* O₄Sc₄Ti (I4/m, tetragonal), using the Sc₄TiN₄ cell parameters: DFT-HSE06 mean density of states in a window of roughly ±0.2 eV centred on EF 0.511 states/eV per atom